r2SCAN gives an O atom (bonded to 1 In, 2 Ga and 1 Zn; 3.46 Å from the defect) at interstitial H (charge -1; as H on metal; nearest metals Ga at 1.6 Å, Zn at 1.7 Å, In at 3.3 Å, Ga at 3.4 Å and In at 3.4 Å) in InGaZnO$_{4}$ (amorphous, low density, 5.24 g/cm³) (remark: not checked against measurements; a learned potential made the glass; usually not the lowest form at this charge; without the cell's charged background, about 0.2 eV higher per unit of positive charge; with the core hole its sign may differ) an initial-state O 1s core-level shift (CLS) from the mean O binding energy in the defect-free film of 0.98 eV and an initial-state O 1s core-level shift (CLS) from the same atom's binding energy in the pristine structure of 0.11 eV.
rev-vdW-DF2//r²SCAN+rVV10 predicts that the etch step (*O)2(*S)SiF + HF(g) + H2O(g) → (*O)2SiF2 + *SH + H2O(g) (HF breaking the Si-S back bond, with H2O as the proton's relay; S in place of one of the site's O neighbours) on single-silanol-terminated (101) surface of α-cristobalite SiO$_{2}$ with a hydroxyl density of 4.9 nm⁻² (simulation cell of 1.63 nm²) (remark: r2SCAN+rVV10 missed its lab check on barriers) has an energy barrier from the adsorbed reactants to the transition state of 0.99 eV, a saddle-point energy relative to the separated-reactant asymptote of -0.26 eV, a reverse activation barrier with respect to the adsorbed final state of 0.07 eV and a max(E$_{later}$ − E$_{earlier}$) over all pairs of states on the reaction pathway, desorption included of 1.35 eV.